First-principles data

## monoclinic Ti4Ni11Pt [C2/m, monoclinic]
r²SCAN results
elastic shear modulus: 107 GPa
Young's modulus: 276 GPa

## LiTaSiO5 [Pnma]
r²SCAN results
elastic shear modulus: 67 GPa
Young's modulus: 171 GPa

## tetragonal Ta5W2C5 [P4/nmm, tetragonal]
r²SCAN results
elastic shear modulus: 211 GPa
Young's modulus: 522 GPa

## hexagonal MgWN2 [P-6m2, hexagonal]
r²SCAN results
elastic shear modulus: 207 GPa
Young's modulus: 497 GPa

## trigonal Cs2ZnInBi2 [P3m1, trigonal]
r²SCAN+rVV10 results
elastic shear modulus: 14 GPa
Young's modulus: 34 GPa

## cubic MgVRuIr [F-43m, cubic]
r²SCAN results
elastic shear modulus: 119 GPa
Young's modulus: 304 GPa

## orthorhombic Co3Si [Cmcm, orthorhombic]
r²SCAN results
elastic shear modulus: 110 GPa
Young's modulus: 284 GPa

## orthorhombic Sc3CO2 [Fddd, orthorhombic]
r²SCAN results
elastic shear modulus: 134 GPa
Young's modulus: 322 GPa